Q: What does LAK + Landauer transport give for the chlorine-containing Σ = 5 (001) twist boundary in face-centred cubic Ir (substitutional at Ir site, 1.35 solute atoms/nm²) (remark: the same calculation in r2SCAN missed its lab check on pure metals' clean boundaries; may not be converged)?
A: The specific resistance added to the clean boundary's is 0.070 fΩ m², the specific resistance is 0.693 fΩ m², the mean electron reflection probability is 58.0 % and the Landauer conductance per area is 0.8367 ×10¹⁵ S/m².

Task: estimate the PBEsol + Landauer transport result for C at the [1-10] Σ19 (331) symmetric tilt GB in fcc Cu (interstitial occupancy, solute areal density of 3.59×10¹⁴ cm⁻²) (remark: the same calculation in r2SCAN missed its lab check on pure metals' clean boundaries; may not be converged).
Answer: specific resistance added to the clean boundary's 0.135 fΩ m², specific resistance 0.387 fΩ m², mean electron reflection probability 30.9 % and Landauer conductance per area 0.7992 ×10¹⁵ S/m²

Task: estimate the PBEsol + Landauer transport result for H at the Σ9 (114)[1-10] symmetric tilt grain boundary in bcc W (interstitial, 2.35 solute atoms per nm²) (remark: the same calculation in r2SCAN missed its lab check on pure metals' clean boundaries; may not be converged).
Answer: specific resistance added to the clean boundary's 0 fΩ m², specific resistance 1.23 fΩ m², mean electron reflection probability 53.9 % and Landauer conductance per area 0.4386 ×10¹⁵ S/m²

Q: What does LAK + Landauer transport give for Mg substituting for Si at the (113) twin boundary in C54 TiSi2 (1.4 solute atoms per nm², with a the shortest axis and c the longest) (remark: the same calculation in r2SCAN missed its lab check on pure metals' clean boundaries; may not be converged)?
A: The specific resistance added to the clean boundary's is 0.15 fΩ m², the specific resistance is 1.81 fΩ m², the mean electron reflection probability is 52.2 % and the Landauer conductance per area is 0.2890 ×10¹⁵ S/m².

Task: estimate the PBEsol + Landauer transport result for Σ3 (111)[1-10] symmetric tilt grain boundary of CsCl-structured RuAl with substitutional Ag on Al sites (number of solute atoms per unit GB area = 6.49 nm⁻²) (remark: the same calculation in r2SCAN missed its lab check on pure metals' clean boundaries; may not be converged).
Answer: specific resistance added to the clean boundary's -0.68 fΩ m², specific resistance 0.813 fΩ m², mean electron reflection probability 53.0 % and Landauer conductance per area 0.6519 ×10¹⁵ S/m²

Q: What does PBEsol + Landauer transport give for Mg impurity at the hcp Ru (10-13)[1-210] symmetric tilt GB (substitutional at Ru site, 1.5 solute atoms/nm²) (remark: the same calculation in r2SCAN missed its lab check on pure metals' clean boundaries; may not be converged)?
A: The specific resistance added to the clean boundary's is 0.116 fΩ m², the specific resistance is 0.436 fΩ m², the mean electron reflection probability is 43.3 % and the Landauer conductance per area is 0.9929 ×10¹⁵ S/m².

Task: estimate the PBEsol + Landauer transport result for Co substituting for Al at the Σ9 (221)[1-10] symmetric tilt grain boundary in CsCl-type NiAl (1.35 solute atoms per nm²) (remark: the same calculation in r2SCAN missed its lab check on pure metals' clean boundaries; a lower structure may exist; what a magnetic solute adds depends strongly on the functional; may not be converged).
Answer: specific resistance added to the clean boundary's 0.090 fΩ m², specific resistance 1.15 fΩ m², mean electron reflection probability 55.0 % and Landauer conductance per area 0.4784 ×10¹⁵ S/m²

Task: estimate the r²SCAN + Landauer transport result for O at the Σ11 (113)[1-10] symmetric tilt grain boundary in fcc Al (interstitial occupancy, solute areal density of 2.52×10¹⁴ cm⁻²) (remark: this method missed its lab check on pure metals' clean boundaries; may not be converged).
Answer: specific resistance added to the clean boundary's 0.090 fΩ m², specific resistance 0.436 fΩ m², mean electron reflection probability 38.6 % and Landauer conductance per area 0.8840 ×10¹⁵ S/m²

Task: estimate the r²SCAN + Landauer transport result for Co substituting for Al at the Σ3 (112)[1-10] symmetric tilt grain boundary in L12 Al3Sc (0.61 solute atoms per nm²) (remark: this method missed its lab check on pure metals' clean boundaries; what a magnetic solute adds depends strongly on the functional; the functionals differ on the solute's moment; may not be converged).
Answer: specific resistance added to the clean boundary's 0.14 fΩ m², specific resistance 1.91 fΩ m², mean electron reflection probability 51.8 % and Landauer conductance per area 0.2709 ×10¹⁵ S/m²

Task: estimate the LAK + Landauer transport result for B at the Si site of the Σ9 (221) symmetric tilt grain boundary about [1-10] in fluorite CoSi2 (number of solute atoms per unit GB area = 0.79 nm⁻²) (remark: the same calculation in r2SCAN missed its lab check on pure metals' clean boundaries; may not be converged).
Answer: specific resistance added to the clean boundary's -0.030 fΩ m², specific resistance 2.02 fΩ m², mean electron reflection probability 62.0 % and Landauer conductance per area 0.3064 ×10¹⁵ S/m²

Task: estimate the LDA + Landauer transport result for manganese at a Σ5 (001) twist boundary in body-centered cubic molybdenum (substitutional at Mo site, 2.01 solute atoms/nm²) (remark: the same calculation in r2SCAN missed its lab check on pure metals' clean boundaries; what a magnetic solute adds depends strongly on the functional; the functionals differ on the solute's moment; may not be converged; its magnetic state is unsure).
Answer: specific resistance added to the clean boundary's 0.010 fΩ m², specific resistance 1.06 fΩ m², mean electron reflection probability 57.7 % and Landauer conductance per area 0.5444 ×10¹⁵ S/m²